{"compound": "rhombohedral ordered SnS1.5Se0.5", "space_group": "R-3m, rhombohedral", "method": "DFT (PBEsol)", "heat of formation [eV atom⁻¹]": -0.42}
{"compound": "rhombohedral YInTeSe", "space_group": "R3m, rhombohedral", "method": "PET-OMat-S (machine-learned potential)", "heat of formation [eV atom⁻¹]": -1.16}
{"compound": "GaScAl2O6", "space_group": "R3", "method": "SevenNet-l3i5 (machine-learned potential)", "heat of formation [eV atom⁻¹]": -2.81}
{"compound": "rhombohedral ScGaO3", "space_group": "R32, rhombohedral", "method": "DFT (LDA)", "remark": "doubtful: it includes the strain energy of another functional's geometry", "heat of formation [eV atom⁻¹]": -3.00}
{"compound": "orthorhombic ordered WSe1.5Te0.5", "space_group": "Pmc21, orthorhombic", "method": "DFT (r2SCAN)", "remark": "doubtful: it includes the strain energy of another functional's geometry", "heat of formation [eV atom⁻¹]": -0.46}
{"compound": "monoclinic ordered Zr0.5Ti0.5Si2", "space_group": "C2/m, monoclinic", "method": "DFT (LDA)", "remark": "doubtful: it includes the strain energy of another functional's geometry", "heat of formation [eV atom⁻¹]": -0.69}
{"compound": "rhombohedral GeBi2Te4", "space_group": "R3m, rhombohedral", "system": "nanosheet, 1 monolayer", "method": "r²SCAN+rVV10", "heat of formation [eV atom⁻¹]": -0.14}
{"compound": "orthorhombic TaNb2V3N6", "space_group": "Amm2, orthorhombic", "method": "DFT (r2SCAN)", "heat of formation [eV atom⁻¹]": -1.28}
{"compound": "Sn2SiGeO8", "space_group": "I-4", "method": "DFT (PBE)", "heat of formation [eV atom⁻¹]": -1.76}
{"compound": "tetragonal palladium diarsenide (PdAs2)", "space_group": "I4/mmm, tetragonal", "method": "rev-vdW-DF2", "remark": "doubtful: it includes the strain energy of another functional's geometry", "heat of formation [eV atom⁻¹]": -0.05}
{"compound": "Hf2Si", "space_group": "I4/mcm", "experiment": "formation enthalpy = -190 kJ/mol, or -0.65 eV/atom (298 K)", "method": "PET-OMAD-S (machine-learned potential)", "heat of formation [eV atom⁻¹]": -0.80}
{"compound": "Ti2AlC MAX phase", "space_group": "P63/mmc", "method": "PET-MAD-S 1.6 (machine-learned potential)", "heat of formation [eV atom⁻¹]": -0.83}
{"compound": "rhombohedral HfZrTiSe6", "space_group": "R3, rhombohedral", "method": "rev-vdW-DF2", "remark": "doubtful: it includes the strain energy of another functional's geometry", "heat of formation [eV atom⁻¹]": -1.30}
{"compound": "monoclinic MgVAsO6", "space_group": "Cm, monoclinic", "method": "DFT (LDA)", "remark": "doubtful: it includes the strain energy of another functional's geometry", "heat of formation [eV atom⁻¹]": -2.24}
{"compound": "MgTaNbO6", "space_group": "P-421m", "method": "WC", "remark": "doubtful: it includes the strain energy of another functional's geometry", "heat of formation [eV atom⁻¹]": -2.93}
{"compound": "orthorhombic ordered Si0.5Sn0.5", "space_group": "Imm2, orthorhombic", "method": "DFT (PBE)", "heat of formation [eV atom⁻¹]": 0.20}
{"compound": "monoclinic InGaAlSbAs2", "space_group": "Pm, monoclinic", "method": "DFT (PBE)", "remark": "doubtful: it includes the strain energy of another functional's geometry", "heat of formation [eV atom⁻¹]": -0.24}
{"compound": "rhombohedral Sn4S6TeSe", "space_group": "R3m, rhombohedral", "method": "DFT (PBEsol)", "heat of formation [eV atom⁻¹]": -0.37}
{"compound": "wurtzite SiGe", "space_group": "P63mc", "method": "DFT (r2SCAN)", "remark": "doubtful: it includes the strain energy of another functional's geometry", "heat of formation [eV atom⁻¹]": 0.04}
{"compound": "trigonal Fe3Co10Ni", "space_group": "P3m1, trigonal", "method": "DFT (r2SCAN)", "remark": "doubtful: it includes the strain energy of another functional's geometry", "heat of formation [eV atom⁻¹]": 0.05}
{"compound": "Hg3ZnSe2Te2", "space_group": "Cm", "method": "DFT (PBEsol)", "heat of formation [eV atom⁻¹]": -0.24}
{"compound": "TlInBi2F8", "space_group": "Cm", "method": "SevenNet-0 (machine-learned potential)", "heat of formation [eV atom⁻¹]": -2.17}
{"compound": "chalcopyrite silver gallium selenide", "experiment": "formation enthalpy = -239.4 kJ/mol (298 K, EMF)", "method": "DFT (r2SCAN)", "heat of formation [eV atom⁻¹]": -0.54}
{"compound": "cubic Sc6MgCdC2", "space_group": "Fm-3m, cubic", "method": "DFT (PBEsol)", "heat of formation [eV atom⁻¹]": -0.41}